Compound & Space group & System & Functional & Remark & Result & expt. \\
\hline
VCo₃ (0001) surface & P6₃/mmc & film 6.0 angstroms in thickness & DFT (PBEsol) & doubtful & electronic DOS in a window of about ±0.2 eV centered on the Fermi energy 1.061 states/eV per atom; near-EF spin polarization -70.09 %; maximum site-projected spin moment 1.185 μ_B & - \\
cubic diamond (C) & - & Be(C), 1/54 substitution & DSH & doubtful: the moment doesn't fit the electron count, so bands are partly filled on this k-mesh & theoretical largest spacing between adjacent energy levels near the Fermi level 3.552 eV; theoretical electronic gap between occupied and empty levels 0.000 eV; cell spin magnetic moment 1.748 μ_B; maximum site-projected spin moment 0.286 μ_B & undoped C (diamond, Fd-3m): band gap = 5.3 eV (300 K) \\
Al₄PAs₃ & R3m & neutral P(As) (site 1 of 3), 32-site supercell & rSCAN & - & theoretical largest spacing between adjacent energy levels near the Fermi level 1.705 eV; theoretical electronic gap between occupied and empty levels 1.705 eV & - \\
Mn₁₃Si₃ & Pm3̄m & neutral Si(Mn) (site 2 of 4), silicon-rich, 32 atoms/cell & DFT (r2SCAN) & doubtful: it includes the strain energy of another functional's geometry & defect formation enthalpy ΔHf -2.77 eV & - \\
tetradymite-type Bi₂Te₂Se & - & - & evGW@r²SCAN & - & theoretical largest spacing between adjacent energy levels near the Fermi level 0.618 eV; theoretical electronic gap between occupied and empty levels 0.618 eV & band gap = 0.3 eV \\
CsCdBiBr₆ & P312 & Al(Cd), 1/6 substitution & hybrid DFT (HSE06) & - & theoretical largest spacing between adjacent energy levels near the Fermi level 3.356 eV; cell spin magnetic moment 1 μ_B; maximum site-projected spin moment 0.142 μ_B & - \\
MgScNi (110) surface & P4/mmm & film 4.5 angstroms in thickness & DFT (LDA) & - & electronic DOS in a window of about ±0.2 eV centered on the Fermi energy 0.817 states/eV per atom & - \\
Zr₂NiPt & Pmc2₁ & - & DFT (PBEsol) & - & electronic DOS in a window of about ±0.4 eV centered on the Fermi energy 0.827 states/eV per atom; G_VRH 41.50 GPa; Hill-averaged Young's modulus 114.8 GPa; largest normal-mode wavenumber at the simulation cell's Brillouin-zone center 212.4 cm^-1; VRH Poisson's ratio 0.384; longitudinal wave speed cL in a polycrystal 4.611 km/s & - \\
Sn₃Ge₈Si₃ & Cm & Ga(Ge) (site 5 of 8), 1/16 substitution & hybrid DFT (HSE06) & - & electronic DOS in a window of about ±0.4 eV centered on the Fermi energy 0.111 states/eV per atom & - \\
AgInSn (112̄0) surface & R3m & film 5.0 angstroms in thickness & DFT (r2SCAN) & doubtful & electronic DOS in a window of about ±0.2 eV centered on the Fermi energy 0.486 states/eV per atom & - \\
Na₄TcO₅ & I4 & Mg(Na), 1/12 substitution & DFT (PBEsol) & doubtful: the cells may be in different spin or electronic states, so their differences needn't come from the stated change & electronic DOS in a window of about ±0.4 eV centered on the Fermi energy 0.490 states/eV per atom & - \\
Ni₅SiSe₂ & I4/mmm & - & r²SCAN-L & - & electronic DOS in a window of about ±0.4 eV centered on the Fermi energy 0.579 states/eV per atom & - \\
Mg5Sn2 & C2/c & neutral Sn vacancy, 28-atom cell, Mg-rich & r²SCAN+SOC & doubtful: it includes the strain energy of another functional's geometry & defect formation enthalpy ΔHf 1.05 eV & - \\
CoNi₃Cu₂ (100) surface & Pmn2₁ & film 3.7 angstroms in thickness & EAM (force field) & - & γ_surf 1.98 J/m² & - \\
pyrite-type IrO₂ & - & - & DFT (r2SCAN) & - & lattice parameter a 4.881 Å & - \\
Pt₂Al₃ & P3̄m1 & - & DFT (r2SCAN) & - & electronic DOS in a window of about ±0.4 eV centered on the Fermi energy 0.180 states/eV per atom & - \\
CsFeS₂O₈ & P3̄ & N(O) (2-fold site), dopant: N, 4.17% & hybrid DFT (HSE06) & not the ground state & theoretical largest spacing between adjacent energy levels near the Fermi level 2.607 eV; theoretical electronic gap between occupied and empty levels 2.607 eV; cell spin magnetic moment 14 μ_B; maximum site-projected spin moment 4.297 μ_B & - \\
CdZn3Se3Te & P3m1 & - & Stillinger-Weber (force field) & - & bulk elastic modulus 67 GPa & - \\
Y₂AsSb & R3̄m & Pb(Y), 1/14 substitution & optPBE-vdW & doubtful: it includes the strain energy of another functional's geometry & energy of substitution 3.49 eV & - \\
Ti₃B₄ (010) surface & Immm & film 6.5 angstroms in thickness & PET-OMAD-S (machine-learned potential) & - & γ_surf 3.61 J/m² & - \\
Sr2Rh3Zn & R-3m & neutral Zn vacancy, 24-atom cell & DFT (PBEsol) & - & electronic DOS in a window of about ±0.4 eV centered on the Fermi energy 0.990 states/eV per atom & - \\
CeTi₂O₆ (112̄0) surface & P3̄1m & film 10.1 angstroms in thickness & hybrid DFT (HSE06) & - & average nearest-neighbour interatomic distance 1.894 Å; geometric slab thickness excluding atomic radii 9.307 Å; minimum atomic pair distance r_min 1.805 Å & - \\
SrAg₂GaSn & I4mm & - & DFT (PBEsol) & - & electronic DOS in a window of about ±0.4 eV centered on the Fermi energy 0.428 states/eV per atom & - \\
Y2O2BrI & P4mm & Se substituting for Br, 1 in 4 & GW (G0W0@HSE06) & - & theoretical largest spacing between adjacent energy levels near the Fermi level 2.894 eV; theoretical electronic gap between occupied and empty levels 2.162 eV & - \\